We ran r²SCAN ΔSCF on r²SCAN+rVV10 geometries on an F atom (bonded to 3 Co of the surface) of reacted CF2 (split into CF (on Co) and F (on Co)) on clean Co(0001) (adsorbed at an areal density of 1.19/nm²) (remark: its lab check passed, but had no case like this; other products may be lower) and found that its F 1s core-level binding energy relative to E$_F$ (calibrated against one experimental peak) is 683.80 eV.
When an F atom (bonded to 2 Ti of the surface) of reacted NF3 (split into NO (with O from the slab, with no bond to the surface) and 3 × F (on Ti)) on clean anatase-TiO$_2$(101) slab (adsorbed at an areal density of 0.86/nm²) is calculated with PBEsol ΔSCF on r²SCAN+rVV10 geometries (remark: its lab check passed, but had no case like this; other products may be lower), the binding energy E$_b$ of the fluorine 1s level with respect to the vacuum level of the surface without adsorbates (calibrated to one measured line) is 690.44 eV.
We ran r²SCAN ΔSCF on r²SCAN+rVV10 geometries on a surface F atom (bonded to Zr of the adsorbate; 0.1 Å below the adsorbate-free surface's top heavy atom; one of 2 alike) beside reacted ZrCl4 (split into Cl3F2Zr (with F2 from the slab, on O and Zn) and Cl (on Zn)) on ZnO(10-10) (wurtzite), fluorinated, 11.9 F per square nanometre (adsorbed at an areal density of 0.75/nm²) (remark: its lab check passed, but had no case like this; the surface is metastable, as it has a lower form; other products may be lower) and found that its binding energy E$_b$ of the fluorine 1s level with respect to the vacuum level of the surface without adsorbates (calibrated to one measured line) is 691.26 eV.
When an added F atom (bonded to 1 Zr at 2.15 Å and 1 Hf at 2.16 Å with an angle of 108°; 0.8 Å into the orthorhombic Hf0.5Zr0.5O2 from the interface) at an O vacancy with added 2 F (charge 0; 0.7 Å into the orthorhombic Hf0.5Zr0.5O2 from the interface) in a stack of orthorhombic Hf0.5Zr0.5O2(100) on amorphous SiO2 is calculated with HSE06 ΔSCF (remark: atoms' shifts narrowly missed their lab check; one small model of the interface; the alloy is an ordered stand-in), the core-level F 1s binding energy (from the valence band maximum of orthorhombic Hf0.5Zr0.5O2, calibrated to one measured line) is 682.51 eV.
We ran RPBE ΔSCF on r²SCAN+rVV10 geometries on an F atom (bonded to Si, and to Mo of the surface) of intact adsorbed SiMe3F on clean Mo(110) (adsorbed at an areal density of 0.89/nm²) (remark: its lab check passed, but had no case like this; at best metastable, as a reacted form is lower) and found that its F 1s core-level binding energy relative to E$_F$ (calibrated against one experimental peak) is 686.45 eV.
We ran PBEsol ΔSCF on HSE06 geometries on an added F atom (bonded to 1 Si at 1.58 Å; 5.8 Å into the amorphous SiO2 from the interface) at an O dangling bond (backed by one Si) with F in place of the O (charge 0; 5.8 Å into the amorphous SiO2 from the interface) in a stack of SiO2 on Si0.75Ge0.25(110) strained to Si (remark: atoms' shifts narrowly missed their lab check; one small model of the interface) and found that its fluorine 1s core-electron binding energy (ref. Si$_{0.75}$Ge$_{0.25}$ VBM, single-line experimental calibration) is 686.97 eV.
When an F atom (bonded to 2 Hf of the surface) of reacted XeF2 (split into Xe (with no bond to the surface) and 2 × F (on Hf)) on hydroxylated monoclinic HfO2(-111), with 2.3 terminal OH, 2.3 bridging OH and 2.3 H2O per nm² (coverage 0.76 per nm²) is calculated with HSE06 ΔSCF on r²SCAN+rVV10 geometries (remark: its lab check passed, but had no case like this; other products may be lower), the binding energy E$_b$ of the fluorine 1s level with respect to the vacuum level of the surface without adsorbates (calibrated to one measured line) is 689.52 eV.
We ran PBEsol ΔSCF on HSE06 geometries on an added F atom (bonded to 1 Si at 1.60 Å; 0.8 Å into the amorphous SiO2 from the Si/SiO2 interface at the channel's lower face) at a Si dangling bond (backed by two Si and one O) with added F (charge 0; 0.1 Å into the amorphous SiO2 from the Si/SiO2 interface at the channel's lower face) in a stack of HfO$_2$/SiO$_2$ on a (001)-oriented silicon substrate (remark: atoms' shifts narrowly missed their lab check; one small model of the interface) and found that its F 1s BE (vs. Si VBM, calibrated to one measured peak) is 685.77 eV.
When a surface F atom (bonded to Al, and to Al of the adsorbate; 0.3 Å above the adsorbate-free surface's top heavy atom) beside intact adsorbed AlMe2(OiPr) on amorphous Al2O3 with 7.2 F per nm² (coverage 0.90 per nm²) is calculated with PBEsol ΔSCF on r²SCAN+rVV10 geometries (remark: its lab check passed, but had no case like this; one small patch, and a learned potential made the glass; the surface is metastable, as it has a lower form; a bond of the surface opens), the binding energy E$_b$ of the fluorine 1s level with respect to the vacuum level of the surface without adsorbates (calibrated to one measured line) is 693.20 eV.
When an F atom (in F3S, which has no bond to the surface; bonded to S; F-S 1.57 Å; one of 2 alike) of reacted SF6 (split into F3S (with no bond to the surface) and 3 × F (on Ga)) on clean (110) surface of GaAs (adsorbed at an areal density of 0.74/nm²) is calculated with PBEsol ΔSCF on r²SCAN+rVV10 geometries (remark: its lab check passed, but had no case like this; other products may be lower; less sure, as electrons probably drifted into a level that the hole pulls down), the binding energy E$_b$ of the fluorine 1s level with respect to the vacuum level of the surface without adsorbates (calibrated to one measured line) is 692.89 eV.
When an added F atom (bonded to 1 Al at 1.81 Å and 1 W at 2.06 Å with an angle of 126°; 1.8 Å into the amorphous Al2O3 from the electrode's outer plane) at F on O's site (1.8 Å into the amorphous Al2O3 from the electrode's outer plane) in a stack of amorphous Al$_2$O$_3$ capacitor with W(110) electrodes and 6.2 excess O atoms per nm² is calculated with r²SCAN ΔSCF (remark: atoms' shifts narrowly missed their lab check; one small model of the interface; the stack has a lower, rebuilt form; includes a wider rearrangement of the stack; atoms move off their sites; the oxide's binding energies are probably too high), the Fermi-level-referenced F 1s binding energy (calibrated with one measured line) is 685.63 eV.
When an F atom (bonded to Ti of the surface; one of 3 alike) of reacted SF4 (split into FS (on Ti) and 3 × F (on Ti)) on bare TiN(100) (coverage 0.86 per nm²) is calculated with PBEsol ΔSCF on r²SCAN+rVV10 geometries (remark: its lab check passed, but had no case like this; other products may be lower), the F 1s core-level binding energy relative to E$_F$ (calibrated against one experimental peak) is 683.85 eV.